Simulation summary

According to PBE0-D3(BJ)//ωB97X-D3(BJ), the product complex of the gas-phase ligand exchange Al(C2H5)(CH3)2 + Zn(C2H5)2 → Al(C2H5)2(CH3) + Zn(C2H5)(CH3) (singlet) (remark: not checked against measurements) has a H − H(separated reactants) at 298 K of -54.9 kJ/mol.
According to ωB97M-V//ωB97X-D3(BJ), the reactant complex of the gas-phase reaction MoO2Br2 + Si(NH2)(OSiH3)3 → MoO(OSi(OSiH3)3)(NH2)Br2 (singlet; second reactant: a molecular model of an amino group on oxide; surface modeled: silicon oxynitride) (remark: not checked against measurements) has a H − H(separated reactants) at 298 K of -84.5 kJ/mol.
According to PW6B95-D3(BJ)//ωB97X-D3(BJ), the product complex of the gas-phase ligand exchange Pt(CH2CHCH2)2 + SiCl(CH3)3 → Pt(CH2CHCH2)Cl + Si(CH2CHCH2)(CH3)3 (singlet) (remark: not checked against measurements) has a H − H(separated reactants) at 298 K of -9.1 kJ/mol.
According to PW6B95-D3(BJ)//ωB97X-D3(BJ), the reactant complex of the gas-phase ligand exchange Cu(acac)2 + SiH2I2 → Cu(acac)I + SiH2IOC(CH3)(CHC(CH3)(O)) (doublet; acac: acetylacetonate) (remark: not checked against measurements) has a H − H(separated reactants) at 298 K of -29.0 kJ/mol.
According to r²SCAN-D4//ωB97X-D3(BJ), the product complex of the gas-phase reaction Zr(N(CH3)2)4 + C6H5OH → Zr(OC6H5)(N(CH3)2)3 + HN(CH3)2 (singlet; second reactant: a molecular model of a phenolic hydroxyl; surface modeled: an oxidised carbon mask, or a resist) (remark: not checked against measurements) has a H − H(separated reactants) at 298 K of -146.5 kJ/mol.
According to r²SCAN-D4//ωB97X-D3(BJ), the product complex of the gas-phase protolysis Rh(EtCp)(cod) + N2H4 → Rh(NH2NH)(cod) + EtCpH (singlet; EtCpH: 1-ethylcyclopentadiene, cod: 1,5-cyclooctadiene) (remark: not checked against measurements) has a H − H(separated reactants) at 298 K of 66.1 kJ/mol.
At the r²SCAN-D4//ωB97X-D3(BJ) level, the reactant complex (RC) of the protolysis Al(NH₂)Cl₂(g) + NH₃(g) → Al(NH₂)₂Cl(g) + HCl(g) (singlet state) (remark: not checked against measurements) shows a H − H(separated reactants) at 298 K of -130.4 kJ/mol.
According to PW6B95-D3(BJ)//ωB97X-D3(BJ), the reactant complex of the gas-phase abstraction Ni(EtCp)2 + CH3 → Ni(cyclo[C(CH2CH2)CHCHCHCH])(EtCp) + CH4 (spin multiplicity 2) (remark: not checked against measurements) has a H − H(separated reactants) at 298 K of -31.5 kJ/mol.
According to PBE0-D3(BJ)//ωB97X-D3(BJ), the product complex of the gas-phase protolysis Nb(N(CH₃)₂)5 + N₂H₄ → Nb(N(CH₃)₂)4(NH₂NH) + HN(CH₃)₂ (singlet state) (remark: not checked against measurements) has a H − H(separated reactants) at 298 K of -43.2 kJ/mol.
According to PW6B95-D3(BJ)//ωB97X-D3(BJ), the reactant complex of the gas-phase abstraction Si(CH3)3(N(CH3)2) + Br → Si(CH2)(CH3)2(N(CH3)2) + HBr (spin multiplicity 2) (remark: not checked against measurements) has a H − H(separated reactants) at 298 K of -75.0 kJ/mol.
At the PBE0-D3(BJ)//ωB97X-D3(BJ) level, the reactant complex of the gas-phase abstraction Rh(EtCp)(cod) + OH → Rh(cyclo[CH2CH2CHCHCH2CHCHCH])(EtCp) + H2O (doublet; cod: 1,5-cyclooctadiene) (remark: not checked against measurements) shows a H − H(separated reactants) at 298 K of -61.5 kJ/mol.
At the r²SCAN-D4//ωB97X-D3(BJ) level, an intermediate in the gas-phase ligand metathesis WHCl₅ + BH₃ → WH₂Cl₄ + BH₂Cl (singlet state, after bond formation but before bond cleavage) (remark: not checked against measurements) shows a H − H(separated reactants) at 298 K of -132.7 kJ/mol.
According to r²SCAN-D4//ωB97X-D3(BJ), an intermediate of the gas-phase silylation Ir(acac)(CO)2 + Si2Cl6 → Ir(SiCl3)(CO)2 + SiCl3OC(CH3)(CHC(CH3)(O)) (singlet, whose only reacting bonds are the old Ir-O and the new Ir-Si, off the path; acac: acetylacetonate) (remark: not checked against measurements) has a H − H(separated reactants) at 298 K of -98.3 kJ/mol.
According to PBE0-D3(BJ)//ωB97X-D3(BJ), an intermediate in the gas-phase ligand metathesis ScCl₃ + BBr₃ → ScBrCl₂ + BBr₂Cl (2S+1 = 1, bonds present: old and new, off-path structure) (remark: not checked against measurements) has a H − H(separated reactants) at 298 K of -76.7 kJ/mol.
According to PW6B95-D3(BJ)//ωB97X-D3(BJ), the pre-reaction complex for the gas-phase abstraction reaction Hf(CH₃O)₄ + CH₃ → Hf(CH₃O)₃(HCHO) + CH₄ (spin multiplicity 2) (remark: not checked against measurements) has a H − H(separated reactants) at 298 K of -9.8 kJ/mol.
According to PBE0-D3(BJ)//ωB97X-D3(BJ), the reactant complex of the gas-phase protolysis TaBr5 + (CH3)2NNH2 → Ta(CH3N(CH3)NH)Br4 + HBr (singlet) (remark: not checked against measurements) has a H − H(separated reactants) at 298 K of -108.7 kJ/mol.
At the ωB97M-V//ωB97X-D3(BJ) level, an intermediate of the gas-phase ligand exchange Ta(N(CH3)2)5 + AlH(CH3)2 → TaH(N(CH3)2)4 + Al(N(CH3)2)(CH3)2 (singlet, with both the old and the new bonds) (remark: not checked against measurements) shows a H − H(separated reactants) at 298 K of -151.9 kJ/mol.
According to r²SCAN-D4//ωB97X-D3(BJ), the reactant complex (RC) of the protolysis In(CH₃)₂Cl(g) + HCl(g) → In(CH₃)Cl₂(g) + CH₄(g) (singlet state) (remark: not checked against measurements) has a H − H(separated reactants) at 298 K of -36.3 kJ/mol.
At the ωB97M-V//ωB97X-D3(BJ) (ωB97X-V for some structures) level, the product complex of the gas-phase ligand exchange NiH(tmeda)Cl + SiH4 → NiH2(tmeda) + SiH3Cl (triplet; tmeda: tetramethylethylenediamine) (remark: not checked against measurements; a ground state's spin is unsure) shows a H − H(separated reactants) at 298 K of 59.9 kJ/mol.
At the PW6B95-D3(BJ)//ωB97X-D3(BJ) level, the reactant complex of the gas-phase ligand exchange Rh(hfac)(CO)2 + BH3 → RhH(CO)2 + BH2OC(CF3)(CHC(CF3)(O)) (singlet; hfac: hexafluoroacetylacetonate) (remark: not checked against measurements) shows a H − H(separated reactants) at 298 K of -37.0 kJ/mol.
According to ωB97M-V//ωB97X-D3(BJ), an intermediate of the gas-phase ligand exchange Sc(N(CH3)2)3 + BH3 → ScH(N(CH3)2)2 + BH2N(CH3)2 (singlet, with both the old and the new bonds) (remark: not checked against measurements) has a H − H(separated reactants) at 298 K of -243.0 kJ/mol.
At the PW6B95-D3(BJ)//ωB97X-D3(BJ) level, the reactant complex of the gas-phase ligand exchange AlHCl2 + AlH3 → AlH2Cl + AlH2Cl (singlet state) (remark: not checked against measurements) shows a H − H(separated reactants) at 298 K of -129.9 kJ/mol.
At the r²SCAN-D4//ωB97X-D3(BJ) level, the product complex of the gas-phase protolysis Rh(C2H4)2(acac) + HBr → Rh(C2H4)2Br + Hacac (singlet; Hacac: acetylacetone (enol), acac: acetylacetonate) (remark: not checked against measurements) shows a H − H(separated reactants) at 298 K of -56.0 kJ/mol.
At the PBE0-D3(BJ)//ωB97X-D3(BJ) level, the product complex for the gas-phase ligand-exchange reaction MoF₅ + SiH₂Cl₂ → MoHF₄ + SiHCl₂F (spin multiplicity 2) (remark: not checked against measurements) shows a H − H(separated reactants) at 298 K of -66.7 kJ/mol.